First-principles data

Crystal; Space group; System; Method; Remark; Result
anatase TiO₂ co-doped with 2 Y and 1 W on Ti sites per 16 formula units; -; energetically preferred among sampled configurations, mechanically free, P1 structure, axes a ≤ b of the anatase parent cell; PBEsol on r2SCAN+rVV10 geometries; this method missed its lab check; "ε∞ along a 6.20; electronic dielectric constant ε∞ along b 6.00; c-axis electronic dielectric constant 5.55"
gas-phase dissociative electron attachment e⁻ + SnH3(NHtBu) → SnH2(NHtBu) + H⁻; -; -; CCSD(T)//ωB97X-D3(BJ); not checked against measurements; thermodynamic threshold (T = 0 K) 2.35 eV
Pd₂Si; P6̄2m; Ag impurity, chemical-potential range limited by precipitation of the pure elements or by vacancies forming spontaneously, without other compounds as competing phases; r2SCAN meta-GGA; "not checked against measurements; this route is in doubt"; "Q_int (equilibrium, Pd-rich, from the most stable site) 4.44 eV; Q_int (equilibrium, Si-rich, from the most stable site) 4.21 eV"
an extra Co atom in amorphous AlN; -; mean over cells' lowest sites; HSE06 on r2SCAN geometries; "not checked against measurements; a learned potential made the glass"; "(1+/2+) thermodynamic transition level above the valence band edge 1.04 eV; (0/1+) thermodynamic transition level above the valence band edge 2.46 eV; (1−/0) thermodynamic transition level above the valence band edge 2.80 eV"
interstitial O in amorphous Ga-Zn oxide (Ga:Zn = 1:2); -; at a site where it rests at charge 0 as a peroxide ion, with O bonded to Ga at 1.97 Å, Zn at 2.29 Å, and O bonded to Zn at 2.05 Å, Ga at 2.11 Å, Zn at 2.21 Å, Fermi level at the conduction band minimum, against ½O2; HSE06 hybrid DFT; "a learned potential made the glass; not checked against measurements, and a related check on crystals missed; a single hole may be bound too weakly; one site in one model"; E^f (q = -1) 0.01 eV
α-cristobalite SiO2(101) with 4.9 NH2 per nm²; -; etch step (*O)3Si(OH) + H2O(g) → (*O)2Si(OH)2 + *OH (H2O breaking the Si-O back bond, with a neighbouring group of the surface as the proton's relay), 1.63 nm² cell; HSE06-D3(BJ)//r2SCAN+rVV10 with a ωB97M-V cluster correction; "r2SCAN+rVV10 missed its lab check on barriers; a higher saddle may lie on the way; the surface is metastable, as it has a lower form"; "ΔE‡ relative to the adsorbed reactants 1.84 eV; transition-state energy relative to the separated reactants 1.32 eV; reverse activation energy 1.29 eV"
gaseous TeS; -; name: tellurium monosulfide; binary-encounter-Bethe (BEB) theory on Hartree-Fock orbitals with an ωB97M-V threshold; this method missed its lab check; peak electron-impact TICS 9.17 Å²
polar orthorhombic (Pca21) Hf0.5Zr0.5O2 with Lu on 6.25% of the cation sites and compensating vacancies on 1.56% of the O sites; -; clamped to the polar phase's (111) plane at +2% biaxial strain, in its own lowest orientation, one quasi-random Hf15Zr15Lu2O63 cell; DFT-LDA; not checked against measurements; energy relative to the polar orthorhombic Pca2_1 film 0.0 meV per formula unit
amorphous InGaZnO₄ with a low mass density of 4.75 g cm⁻³; -; "O atom (neighbours In at 2.09 Å (which has 5 O), In at 2.12 Å (5 O), In at 2.15 Å (4 O); 2.46 Å from the defect) at an O vacancy (charge 0; the missing O was bonded to 3 In; nearest metals In at 1.7 Å, In at 1.9 Å, In at 2.0 Å, Zn at 3.1 Å and Zn at 3.4 Å), 1 eV broadening, energies calibrated against the measured ZnO peak"; LAK with a full core hole on r2SCAN geometries; "not checked against measurements; a learned potential made the glass"; "maximum cross-section σ_max of the 1st of 4 O K-edge absorption peaks 0.84 Mb; O K-edge absorption cross section at the 2nd of 4 peaks 0.68 Mb; peak absorption cross section σ_peak at the oxygen K edge (3rd peak out of 4) 0.59 Mb; O K-edge NEXAFS peak height (absolute cross section, 4th of 4 peaks) 0.56 Mb"
zinc-doped GaP (F-43m) with a dopant concentration of 7.7×10²⁰ atoms/cm³ (3.12% of the gallium replaced); -; ordered doping, neutral -43m-symmetry centers, lattice parameters constrained to those of the undoped r2SCAN crystal; r2SCAN meta-GGA; not checked against measurements; "average bond length around Zn 2.348 Å; Zn off-center displacement 0.00 Å; average first-shell distance around the replaced atom in the undoped lattice 2.361 Å"
clean NiAl(110); -; Nb atom (bonded to 5 Cl, and to Ni of the surface) of intact adsorbed NbCl5, areal coverage of 1.08 per square nanometer; r2SCAN ΔSCF on r2SCAN+rVV10 geometries; "not checked against measurements; about the mean of a spin-split line; less sure for a transition metal in a compound"; "work-function-corrected Nb 3d5/2 binding energy shift vs. Nb with 5 bonded Cl neighbours in NbCl₅ vapour (Φ of the adsorbate-free surface added) -5.89 eV; initial-state Nb 3d5/2 binding energy shift (vs. Nb bound to 5 Cl in gaseous NbCl₅, work function of the adsorbate-free surface added) -2.31 eV; final-state (FS) term of the Nb 3d5/2 CLS (ref. Nb bound to 5 Cl in NbCl₅ gas, adsorbate-free surface WF added) -3.58 eV"
non-crystalline In-Zn oxide of metal composition In:Zn = 5:1; -; "In atom (bonded to 5 O; 3.49 Å from the defect) at an O vacancy with one H 2.8 Å away (charge -1; as H on metal; the missing O was bonded to 2 In and 1 Zn; the metals nearest to the vacant site are In at 1.8 Å, Zn at 1.9 Å, In at 2.5 Å, Zn at 2.7 Å and In at 3.6 Å)"; r2SCAN meta-GGA; "such values missed their lab check, which had only other elements; a learned potential made the glass; it may ionize in a larger cell; metals trap two of the electrons, and in HSE06 such forms are almost never as stable as charge +1"; "quadrupole coupling constant C_Q of ¹¹⁵In -128 MHz; asymmetry parameter of the nuclear quadrupole interaction 0.71"